crystal, symmetry, system, theory, remark, result
Sr2PbTiO6, P4mm, "V substituting for Ti, 1 in 4", PBE, -, lattice constant a 3.928 Å; c-axis lattice parameter 9.808 Å; average distance from the dopant atom to the nearest neighboring atom 1.668 Å; change in average atomic volume 0.091 %
Ge1 N4 Si1 Sn1, "Cc, monoclinic", -, HSE06@PBE, -, theoretical energy band gap 2.94 eV
GaAlP2, P3m1, "Sn substituting for P (next to 3 Al and 1 Ga), 1 in 18", PBEsol, -, substitution energy 2.83 eV
Ge1 Mo2 Si1, "P21, monoclinic", "(100) slab, 14.8 Å thick layer", PBE, -, surface energy σ 1.81 J m-2
Zn3SSeTe, P3m1, -, PBE, -, heat of formation -0.61 eV per atom
As1 O6 Pb1 Sb1, "P312, trigonal", "(11-20) slab, 10.3 Å thick layer", LDA, doubtful: it includes the strain energy of another functional's geometry, surface energy σ 1.06 J m-2
Ni2 Pd3 Pt1 Si3, "Amm2, orthorhombic", "(010) slab, 21.1 Å thick layer", WC, doubtful: it includes the strain energy of another functional's geometry, surface energy σ 2.26 J m-2
BiSbTeSe2, -, sheet, PBE+D3(BJ), doubtful, electron affinity 4.61 eV
Al1 In2 P1 Sb2, "Imm2, orthorhombic", "(010) slab, 6.6 Å thick layer", PBEsol, -, E_vac − EF 4.67 eV
Al1 Ga1 In1 O6 Sc1, "R3, rhombohedral", -, r2SCAN, -, largest normal-mode wavenumber at the simulation cell's Brillouin-zone center 690.0 1/cm; enthalpy of mixing ΔH_mix from the R3 end members Sc2InGaO6 and Al2InGaO6 -1.471 meV atom⁻¹
Ag2 Sn2 Sr1, "I4/mmm, tetragonal", "(100) slab, 6.9 Å thick layer", PBE, -, E_vac − EF 3.90 eV
Mo1 Nb1, "Cmmm, orthorhombic", "(100) slab, 12.8 Å thick layer", PBEsol, -, surface energy σ 3.34 J m-2
Pt2NiPd2, Cm, -, LDA, doubtful: it includes the strain energy of another functional's geometry, enthalpy of mixing ΔH_mix from the C2/m end members Pt2Ni3 and Pt2Pd3 27.81 meV atom⁻¹
Li3Bi (trilithium bismuthide), "P63/mmc, hexagonal", "(0001) slab, 4.3 Å thick layer", PBE, -, mean nearest-neighbour distance 2.676 Å; geometric slab thickness excluding atomic radii 2.581 Å; shortest interatomic distance 2.581 Å
Cu3 Zn1, "Pmmm, orthorhombic", "(110) slab, 4.2 Å thick layer", PBEsol, -, mean nearest-neighbour distance 2.499 Å; geometric slab thickness excluding atomic radii 2.357 Å; shortest interatomic distance 2.479 Å
Al2 Ba1 Te4, "I422, tetragonal", -, PBE+D4, doubtful: it includes the strain energy of another functional's geometry, heat of formation -0.85 eV per atom